DFT results

We ran r²SCAN+rVV10 on NbPSe [Immm, No. 71] and found that its bulk elastic modulus is 139 GPa.

When IrGaSn [Cmce] is calculated with r2SCAN, the average volume per atom is 19 A^3/atom.